First-principles data

PbMgO2 [#129], (100) face, 8.0 Å film by DFT-PBE -> electron affinity 4.00 eV